DFT results

At the r2SCAN+rVV10 level, Ca-doped layered hexagonal Zn0.67Mg0.33O (8.33% of cation sites, layers held flat) (zero pressure, one Zn28Mg16Ca4O48 SQS) shows an effective number of nearest neighbors of O of 4.6 and an average bond length of O of 2.052 angstrom.
According to r2SCAN+rVV10, wurtzite Zn0.67Mg0.33O with Sc on 8.33% of the cation sites and compensating vacancies on 4.17% of the cation sites (stress-free, one quasi-random Zn26Mg16Sc4O48 cell) has an effective number of nearest neighbors of O of 3.8 and an average bond length of O of 1.973 angstrom.
According to r2SCAN+rVV10, Si-substituted Hf0.25Zr0.75O2 (monoclinic, P21/c) with a Si cation fraction of 3.12% (zero pressure, one Zr24Hf7SiO64 SQS) has an effective number of nearest neighbors of O of 3.3 and an average bond length of O of 2.107 angstrom.
According to r2SCAN+rVV10, monoclinic (P21/c) Hf0.25Zr0.75O2 with Sc on 12.5% of the cation sites and compensating vacancies on 3.12% of the O sites (stress-free, one quasi-random Zr21Hf7Sc4O62 cell) has an effective number of nearest neighbors of O of 3.4 and an average bond length of O of 2.131 angstrom.
At the r2SCAN+rVV10 level, sodium and scandium co-doped ZnO, hexagonal BN-like polymorph with planarity enforced, 8.33% and 8.33% of cation sites respectively (zero pressure, one Zn40Na4Sc4O48 SQS) shows an effective number of nearest neighbors of O of 4.4 and an average bond length of O of 2.040 angstrom.
According to r2SCAN+rVV10, antipolar o-ZrO2 (Pbca) with 12.5% of cation sites occupied by Sc and 6.25% by Mo (zero pressure, one Zr26Sc4Mo2O64 SQS) has an effective number of nearest neighbors of O of 3.3 and an average bond length of O of 2.122 angstrom.
At the r2SCAN+rVV10 level, zinc blende Zn0.67Mg0.33O with Sr on 16.7% of the cation sites (stress-free, one quasi-random Zn24Mg16Sr8O48 cell) shows an effective number of nearest neighbors of O of 3.6 and an average bond length of O of 1.995 angstrom.
According to r2SCAN+rVV10, titanium-doped Hf0.5Zr0.5O2 in the polar Pca2_1 phase, Ti on 12.5% of cation sites (on a (111) polar-phase template at +2% epitaxial strain, in its own energetically favored orientation, one Hf14Zr14Ti4O64 quasirandom configuration) has an effective number of nearest neighbors of O of 3.2 and an average bond length of O of 2.110 angstrom.
According to r2SCAN+rVV10, antipolar Pbca-Hf0.5Zr0.5O2 with 3.12% of the host cations replaced by barium and 1.56% of the oxygen sites left vacant to compensate (on a (111) polar-phase template at +2% epitaxial strain, in its own energetically favored orientation, one Zr16Hf15BaO63 quasirandom configuration) has an effective number of nearest neighbors of O of 3.3 and an average bond length of O of 2.150 angstrom.